Simulation summary

Task: estimate the r2SCAN+U result for InCrF4 (C2/c).
Answer: vibrational free energy at 50 K 48 meV atom⁻¹, vibrational free energy at 100 K 44 meV atom⁻¹, vibrational free energy at 200 K 29 meV atom⁻¹, vibrational free energy at 298 K 4 meV atom⁻¹, vibrational free energy at 600 K -111 meV atom⁻¹ and vibrational free energy at 1000 K -320 meV atom⁻¹

Q: What does r²SCAN give for β-MnNi?
A: The vibrational free energy at 50 K is 38 meV atom⁻¹, the vibrational free energy at 100 K is 36 meV atom⁻¹, the vibrational free energy at 200 K is 23 meV atom⁻¹, the vibrational free energy at 298 K is 0.0 meV atom⁻¹, the vibrational free energy at 600 K is -113 meV atom⁻¹ and the vibrational free energy at 1000 K is -323 meV atom⁻¹.

Task: estimate the r²SCAN result for tetragonal ordered Sn0.25Ge0.5Si0.25 (I-42d, No. 122).
Answer: vibrational free energy at 50 K 38 meV atom⁻¹, vibrational free energy at 100 K 34 meV atom⁻¹, vibrational free energy at 200 K 17 meV atom⁻¹, vibrational free energy at 298 K -10 meV atom⁻¹, vibrational free energy at 600 K -136 meV atom⁻¹ and vibrational free energy at 1000 K -360 meV atom⁻¹

Q: What does r2SCAN+rVV10 give for monoclinic TaS3 (tantalum trisulfide) (C2/m, No. 12)?
A: The vibrational free energy at 50 K is 47 meV atom⁻¹, the vibrational free energy at 100 K is 44 meV atom⁻¹, the vibrational free energy at 200 K is 32 meV atom⁻¹, the vibrational free energy at 298 K is 11 meV atom⁻¹, the vibrational free energy at 600 K is -95 meV atom⁻¹ and the vibrational free energy at 1000 K is -294 meV atom⁻¹.

Q: What does r2SCAN+rVV10 give for Ba2YGaTe5 (Cmc21)?
A: The vibrational free energy at 50 K is 17 meV atom⁻¹, the vibrational free energy at 100 K is 9 meV atom⁻¹, the vibrational free energy at 200 K is -21 meV atom⁻¹, the vibrational free energy at 298 K is -63 meV atom⁻¹, the vibrational free energy at 600 K is -237 meV atom⁻¹ and the vibrational free energy at 1000 K is -528 meV atom⁻¹.

Q: What does r2SCAN+U give for monoclinic Mn2VO5 (C2/c, No. 15)?
A: The vibrational free energy at 50 K is 68 meV atom⁻¹, the vibrational free energy at 100 K is 67 meV atom⁻¹, the vibrational free energy at 200 K is 57 meV atom⁻¹, the vibrational free energy at 298 K is 41 meV atom⁻¹, the vibrational free energy at 600 K is -46 meV atom⁻¹ and the vibrational free energy at 1000 K is -216 meV atom⁻¹.

Task: estimate the r²SCAN result for Ca5Ga2N4 (Cmce).
Answer: vibrational free energy at 50 K 50 meV atom⁻¹, vibrational free energy at 100 K 48 meV atom⁻¹, vibrational free energy at 200 K 37 meV atom⁻¹, vibrational free energy at 298 K 16 meV atom⁻¹, vibrational free energy at 600 K -86 meV atom⁻¹ and vibrational free energy at 1000 K -279 meV atom⁻¹

Q: What does r²SCAN give for clinopyroxene CaZnGe2O6 (C2/c, No. 15)?
A: The vibrational free energy at 50 K is 69 meV atom⁻¹, the vibrational free energy at 100 K is 68 meV atom⁻¹, the vibrational free energy at 200 K is 59 meV atom⁻¹, the vibrational free energy at 298 K is 43 meV atom⁻¹, the vibrational free energy at 600 K is -43 meV atom⁻¹ and the vibrational free energy at 1000 K is -211 meV atom⁻¹.

Task: estimate the r²SCAN result for ErAsSe (Pnma).
Answer: vibrational free energy at 50 K 25 meV atom⁻¹, vibrational free energy at 100 K 20 meV atom⁻¹, vibrational free energy at 200 K -2 meV atom⁻¹, vibrational free energy at 298 K -35 meV atom⁻¹, vibrational free energy at 600 K -182 meV atom⁻¹ and vibrational free energy at 1000 K -436 meV atom⁻¹

Task: estimate the r2SCAN+rVV10 result for trigonal ordered W0.75Mo0.25Se0.5S1.5 (P3m1, No. 156).
Answer: vibrational free energy at 50 K 49 meV atom⁻¹, vibrational free energy at 100 K 47 meV atom⁻¹, vibrational free energy at 200 K 35 meV atom⁻¹, vibrational free energy at 298 K 15 meV atom⁻¹, vibrational free energy at 600 K -88 meV atom⁻¹ and vibrational free energy at 1000 K -281 meV atom⁻¹

Task: estimate the r2SCAN+U result for monoclinic CrSnO4 (C2/m, No. 12).
Answer: vibrational free energy at 50 K 74 meV atom⁻¹, vibrational free energy at 100 K 73 meV atom⁻¹, vibrational free energy at 200 K 67 meV atom⁻¹, vibrational free energy at 298 K 54 meV atom⁻¹, vibrational free energy at 600 K -21 meV atom⁻¹ and vibrational free energy at 1000 K -175 meV atom⁻¹

Task: estimate the r²SCAN result for Ti2FeNiSb2 (R3m).
Answer: vibrational free energy at 50 K 38 meV atom⁻¹, vibrational free energy at 100 K 36 meV atom⁻¹, vibrational free energy at 200 K 22 meV atom⁻¹, vibrational free energy at 298 K -1 meV atom⁻¹, vibrational free energy at 600 K -117 meV atom⁻¹ and vibrational free energy at 1000 K -328 meV atom⁻¹

Q: What does r2SCAN+U give for hexagonal Mn3TiO8 (P6_3mc, No. 186)?
A: The vibrational free energy at 50 K is 80 meV atom⁻¹, the vibrational free energy at 100 K is 80 meV atom⁻¹, the vibrational free energy at 200 K is 75 meV atom⁻¹, the vibrational free energy at 298 K is 64 meV atom⁻¹, the vibrational free energy at 600 K is -2 meV atom⁻¹ and the vibrational free energy at 1000 K is -144 meV atom⁻¹.

Q: What does r2SCAN+rVV10 give for monoclinic Ba12FeSi3S20 (Pm, No. 6)?
A: The vibrational free energy at 50 K is 34 meV atom⁻¹, the vibrational free energy at 100 K is 29 meV atom⁻¹, the vibrational free energy at 200 K is 8 meV atom⁻¹, the vibrational free energy at 298 K is -23 meV atom⁻¹, the vibrational free energy at 600 K is -160 meV atom⁻¹ and the vibrational free energy at 1000 K is -401 meV atom⁻¹.

Task: estimate the r²SCAN result for orthorhombic Cs2TiOF4 (Cmcm, No. 63).
Answer: vibrational free energy at 50 K 42 meV atom⁻¹, vibrational free energy at 100 K 36 meV atom⁻¹, vibrational free energy at 200 K 14 meV atom⁻¹, vibrational free energy at 298 K -18 meV atom⁻¹, vibrational free energy at 600 K -156 meV atom⁻¹ and vibrational free energy at 1000 K -396 meV atom⁻¹

Q: What does r²SCAN give for CaTa2O6 (P42/mnm)?
A: The vibrational free energy at 50 K is 67 meV atom⁻¹, the vibrational free energy at 100 K is 65 meV atom⁻¹, the vibrational free energy at 200 K is 55 meV atom⁻¹, the vibrational free energy at 298 K is 38 meV atom⁻¹, the vibrational free energy at 600 K is -49 meV atom⁻¹ and the vibrational free energy at 1000 K is -221 meV atom⁻¹.

Q: What does r2SCAN+rVV10 give for C6H8MnN10O2 (Aea2)?
A: The vibrational free energy at 50 K is 186 meV atom⁻¹, the vibrational free energy at 100 K is 185 meV atom⁻¹, the vibrational free energy at 200 K is 179 meV atom⁻¹, the vibrational free energy at 298 K is 169 meV atom⁻¹, the vibrational free energy at 600 K is 118 meV atom⁻¹ and the vibrational free energy at 1000 K is 11 meV atom⁻¹.

Q: What does r²SCAN give for monoclinic KGa(SO4)2 (potassium gallium sulfate) (C2/m, No. 12)?
A: The vibrational free energy at 50 K is 92 meV atom⁻¹, the vibrational free energy at 100 K is 90 meV atom⁻¹, the vibrational free energy at 200 K is 80 meV atom⁻¹, the vibrational free energy at 298 K is 65 meV atom⁻¹, the vibrational free energy at 600 K is -15 meV atom⁻¹ and the vibrational free energy at 1000 K is -171 meV atom⁻¹.

Q: What does r²SCAN give for trigonal Sc2SeO6 (P321, No. 150)?
A: The vibrational free energy at 50 K is 76 meV atom⁻¹, the vibrational free energy at 100 K is 76 meV atom⁻¹, the vibrational free energy at 200 K is 69 meV atom⁻¹, the vibrational free energy at 298 K is 57 meV atom⁻¹, the vibrational free energy at 600 K is -16 meV atom⁻¹ and the vibrational free energy at 1000 K is -167 meV atom⁻¹.

Task: estimate the r²SCAN result for cassiterite (tin dioxide).
Answer: vibrational free energy at 50 K 72 meV atom⁻¹, vibrational free energy at 100 K 70 meV atom⁻¹, vibrational free energy at 200 K 63 meV atom⁻¹, vibrational free energy at 298 K 48 meV atom⁻¹, vibrational free energy at 600 K -32 meV atom⁻¹ and vibrational free energy at 1000 K -192 meV atom⁻¹

Q: What does r2SCAN+U give for trigonal ordered Ba0.5Ca0.5Fe2O4 (P-31m, No. 162)?
A: The vibrational free energy at 50 K is 62 meV atom⁻¹, the vibrational free energy at 100 K is 60 meV atom⁻¹, the vibrational free energy at 200 K is 48 meV atom⁻¹, the vibrational free energy at 298 K is 29 meV atom⁻¹, the vibrational free energy at 600 K is -66 meV atom⁻¹ and the vibrational free energy at 1000 K is -249 meV atom⁻¹.

Task: estimate the r2SCAN+rVV10 result for Tl6SCl4 (P4/mnc).
Answer: vibrational free energy at 50 K 12 meV atom⁻¹, vibrational free energy at 100 K 1 meV atom⁻¹, vibrational free energy at 200 K -37 meV atom⁻¹, vibrational free energy at 298 K -87 meV atom⁻¹, vibrational free energy at 600 K -285 meV atom⁻¹ and vibrational free energy at 1000 K -608 meV atom⁻¹

Q: What does r2SCAN+U give for Ge2V2O7 (C2/c)?
A: The vibrational free energy at 50 K is 76 meV atom⁻¹, the vibrational free energy at 100 K is 75 meV atom⁻¹, the vibrational free energy at 200 K is 66 meV atom⁻¹, the vibrational free energy at 298 K is 51 meV atom⁻¹, the vibrational free energy at 600 K is -30 meV atom⁻¹ and the vibrational free energy at 1000 K is -191 meV atom⁻¹.

Q: What does r²SCAN give for Heusler Ni2MnSn (Fm-3m)?
A: The vibrational free energy at 50 K is 28 meV atom⁻¹, the vibrational free energy at 100 K is 24 meV atom⁻¹, the vibrational free energy at 200 K is 4 meV atom⁻¹, the vibrational free energy at 298 K is -27 meV atom⁻¹, the vibrational free energy at 600 K is -165 meV atom⁻¹ and the vibrational free energy at 1000 K is -409 meV atom⁻¹.